DFT results

When the Sc-Zr-Ga compound Sc4ZrGa5 (P4/mmm, No. 123) is calculated with DFT-r2SCAN, the principal EFG component Vzz at the Zr site is 3.71 ×10²¹ V/m², the EFG asymmetry parameter η at the Zr site is 0.00, the abs(CQ) for Zr is 15.8 MHz and the highest ν_NQR(Zr) is 4.73 MHz. We ran DFT-r2SCAN on Pd17In4Se4 (I4/m) and found that its principal EFG component Vzz at the In site is 3.59 ×10²¹ V/m², its EFG asymmetry parameter η at the In site is 0.72, its abs(CQ) for In is 67.0 MHz, its highest ν_NQR(In) is 10.7 MHz, its principal EFG component Vzz at the Se site is -11.3 ×10²¹ V/m² and its EFG asymmetry parameter η at the Se site is 0.06.